DFT results

* Cr9Si2Y (space group I41/amd): DFT-PBE a-axis lattice constant 10.07 Å, unit-cell parameter c 6.286 Å